Calculations on the reaction OH* + nPrCOOH → C4H7O2* + H2O (nPrCOOH = butanoic acid) on amorphous Al2O3 with 7.2 OH per nm² (1.11 nm² cell) with r2SCAN+rVV10 (remark: one patch of a glass that a learned potential made; the slab has a lower form) yield a Bader atomic charge of the Al atom taking part in the reaction, at the transition state of 2.59 e and a Bader atomic charge of the H atom taking part in the reaction, at the transition state of 0.65 e.